Q: What does RPBE give for hexagonal AuScO2 (P63/mmc, hexagonal) ((0001)-plane biaxial strain: +3%)?
A: The effective mass of electrons is 0.58 m₀.

Task: estimate the PBEsol result for cubic Sc3TiN4 (Pm-3m, cubic) (remark: doubtful).
Answer: density of states within about 0.2 eV of the Fermi energy 0.159 states/eV per atom